Computed values

underdense amorphous InGaZnO4 of density 4.75 g/cm³, In atom (bonded to 5 O and 1 H; to 6 O without the defect; 2.11 Å from the defect) at an O vacancy holding one H (charge +1; as H on metal; the missing O was bonded to 2 In and 1 Zn; nearest metals In at 1.7 Å, In at 2.4 Å, Ga at 3.1 Å, Zn at 3.3 Å and In at 3.6 Å); HSE06 on r2SCAN geometries (remark: such values missed their lab check, which had only other elements; a learned potential made the glass); ¹¹⁵In nuclear quadrupole coupling constant (C_Q) 212 MHz
amorphous multicomponent oxide with In, Ga and Zn cations in a mole ratio of 5:1:3, In atom (bonded to 5 O and 1 H; to 5 O without the defect; 1.93 Å from the defect) at an O vacancy holding one H (charge +1; as H on metal; the missing O was bonded to 3 In and 1 Zn; nearest metals Zn at 1.6 Å, In at 2.1 Å, In at 2.6 Å, Zn at 3.0 Å and In at 3.0 Å); LAK on r2SCAN geometries (remark: such values missed their lab check, which had only other elements; a learned potential made the glass); ¹¹⁵In nuclear quadrupole coupling constant (C_Q) 126 MHz
amorphous In-Ga oxide (In:Ga = 3:1), In atom (bonded to 5 O; to 6 O without the defect; 2.32 Å from the defect) at an O vacancy (charge +2; the missing O was bonded to 3 In and 1 Ga; nearest metals In at 2.2 Å, Ga at 2.3 Å, In at 2.3 Å, In at 2.8 Å and Ga at 3.1 Å); HSE06 on r2SCAN geometries (remark: such values missed their lab check, which had only other elements; a learned potential made the glass; the sign means little, as η is near 1); ¹¹⁵In nuclear quadrupole coupling constant (C_Q) 364 MHz
amorphous-phase In2O3, In atom (bonded to 5 O and 1 H; to 5 O without the defect; 2.02 Å from the defect) at interstitial H (charge -1; as H on metal; nearest metals In at 1.9 Å, In at 2.0 Å, In at 2.8 Å, In at 2.8 Å and In at 3.1 Å); HSE06 on r2SCAN geometries (remark: such values missed their lab check, which had only other elements; a learned potential made the glass; usually not the lowest form at this charge; includes a lasting rearrangement of the glass); ¹¹⁵In nuclear quadrupole coupling constant (C_Q) -117 MHz